Calculated properties

Crystal	Symmetry	System	Functional	Remark	Surface energy γ [J/m2]
(11-20)-oriented rhombohedral CuGa4Ni2Y surface	R-3m	8.1 Å thick layer	DFT (LDA)	doubtful: it includes the strain energy of another functional's geometry	1.5
(110)-oriented cubic Cr2MnV surface	F-43m	10.0 Å thick layer	r2SCAN+rVV10	doubtful: the run may have ended in a false, metastable or unconverged electronic or spin state	3.6
(110)-oriented monoclinic IS2SbSr surface	P2_1/m	8.4 Å thick layer	SOGGA	doubtful: it includes the strain energy of another functional's geometry	0.2
(110)-oriented tetragonal Al2AuSc3 surface	P4/mmm	4.8 Å thick layer	PET-OMat-S (machine-learned potential)	-	1.2
Cu2AlTeSe2	Cmc21	(110) surface, 11.9 Å film	DFT-r2SCAN	-	0.4
(11-20)-oriented trigonal Ge2Sn2Sr surface	P-3m1	9.6 Å thick layer	PBEsol+D3(BJ)	doubtful: it includes the strain energy of another functional's geometry	0.8
(11-20)-oriented rhombohedral AlInO3 surface	R3c	5.1 Å thick layer	DFT-HSE06	-	1.3
(010)-oriented monoclinic AsB3NP surface	Cm	8.9 Å thick layer	r2SCAN+D4	-	-0.1
(010)-oriented monoclinic AsIn5N2Sb2 surface	Cm	6.0 Å thick layer	DFT-HSE06	doubtful: it includes the strain energy of another functional's geometry	0.5
(010)-oriented monoclinic GePtZr2 surface	P2_1/m	7.8 Å thick layer	DFT (LDA)	doubtful: it includes the strain energy of another functional's geometry	2.1
(110)-oriented tetragonal AuMoZr2 surface	P4/mmm	9.6 Å thick layer	SCAN+rVV10	doubtful: it includes the strain energy of another functional's geometry	2.1
Sr2AuCu	P21/m	(100) surface, 11.5 Å film	DFT-HSE06	doubtful: it includes the strain energy of another functional's geometry	0.5
(11-20)-oriented rhombohedral BaGa4Pd2Rh surface	R-3m	10.6 Å thick layer	DFT-PBEsol	-	1.0
(100)-oriented tetragonal Ac2MgO4 surface	I4/mmm	7.9 Å thick layer	HISS	doubtful: it includes the strain energy of another functional's geometry	1.1
Na2Cu2ZrS4	C2/m	(010) surface, 3.7 Å film	AM05	doubtful: it includes the strain energy of another functional's geometry	0.4
(10-10)-oriented hexagonal AlMgY surface	P6_3/mmc	4.4 Å thick layer	PET-OMAD-S (machine-learned potential)	-	1.3
(001)-oriented monoclinic Co2Ni6Pd surface	C2/m	21.3 Å thick layer	DFT-PBEsol	-	2.9
(11-20)-oriented trigonal Al3As2GaSb2 surface	P3m1	8.3 Å thick layer	DFT (LDA)	doubtful: it includes the strain energy of another functional's geometry	0.6
(100)-oriented monoclinic GaPt2Zr2 surface	C2/c	13.3 Å thick layer	r2SCAN+SOC	doubtful: it includes the strain energy of another functional's geometry	2.0
(11-20)-oriented trigonal CN2NbTa2 surface	P3m1	5.9 Å thick layer	DFT-HSE06	doubtful: it includes the strain energy of another functional's geometry	3.1
(110)-oriented tetragonal Ni4Ru surface	I4/m	4.0 Å thick layer	DFT-HSE06	doubtful: it includes the strain energy of another functional's geometry	2.5
Ca4PdIn	C2/c	(001) surface, 8.4 Å film	SOGGA	doubtful: it includes the strain energy of another functional's geometry	0.8
(010)-oriented monoclinic KO6Pb2Ru surface	P2_1/c	9.4 Å thick layer	DFT-PBEsol	-	0.3
(100)-oriented tetragonal Hf4Se surface	I-42d	4.1 Å thick layer	DFT-r2SCAN	-	1.8
(100)-oriented tetragonal AgAlMg2S4 surface	I-42m	5.7 Å thick layer	r2SCAN+rVV10	-	1.0
(110)-oriented tetragonal BiSn4Te5 surface	I4/m	21.1 Å thick layer	BEEF-vdW	doubtful: it includes the strain energy of another functional's geometry	0.3
(001)-oriented cubic AgNi4S8 surface	F-43m	9.6 Å thick layer	DFT-PBEsol	-	0.3
(010)-oriented triclinic Br3CsIn surface	P-1	15.0 Å thick layer	DFT-HSE06	-	0.1
(110)-oriented tetragonal AgAlCuTi surface	P4mm	4.0 Å thick layer	PET-OMAD-S (machine-learned potential)	-	1.7
(100)-oriented tetragonal Ag3Hf surface	P4/nmm	8.0 Å thick layer	DFT-r2SCAN	-	1.4
(110)-oriented monoclinic O3SrTc surface	C2/m	10.4 Å thick layer	DFT-PBEsol	-	0.8
(110)-oriented tetragonal IrNi4 surface	I4/m	11.9 Å thick layer	DFT (LDA)	doubtful: it includes the strain energy of another functional's geometry	3.2